Calculated properties

[PET-OMat-S (machine-learned potential)] tetragonal ZnTi₂La (P4mm, tetragonal): incompressibility = 65 GPa
[PBEsol] rhombohedral SnNaP (R3m, rhombohedral): incompressibility = 32 GPa
[HSE06] monoclinic AuGeTe₄ (C2/m, monoclinic): incompressibility = 42 GPa
[PET-OMat-S (machine-learned potential)] cubic PbFe₂Ti (Fm3̄m, cubic): incompressibility = 152 GPa